DFT results

compound & space group & case & method & volume [Å³ per atom] \\
\hline
CoAl5 & #47 & - & r2SCAN & 14.3 \\
La2Mn2O3S2 & #139 & - & PBEsol & 16.0 \\
Na2CaCl4 & #65 & - & PBEsol & 25.9 \\
ScMnAu4 & #123 & - & r2SCAN & 17.6 \\
Pb4CdSTe4 & #166 & at 4 GPa & CAM-B3LYP & 30.1 \\
AcHgO6I & #149 & +3% biaxial strain in the (0001) plane & MACE-MPA-0 (machine-learned potential) & 16.4 \\
Ca6Se3Te2S & C2/m & - & MS1 & 28.4 \\
α-Ti3AlC2 & - & - & HSE06 & 12.5 \\